Calculated properties

According to DFT (LDA), Rb2ZrClI2Br3 [Fmm2] (remark: doubtful: the cell and its end members may not have kept one structure) has an alloy formation enthalpy from the I4mm parent compounds Rb₂ZrClBr₅ and Rb₂ZrClI₅ of 3.788 meV atom⁻¹.